Simulation summary

Q: What does r2SCAN give for K<sub>2</sub>CuTaSe<sub>4</sub> (potassium copper tantalum selenide) (Fddd)?
A: The formation energy is -1.11 eV per atom.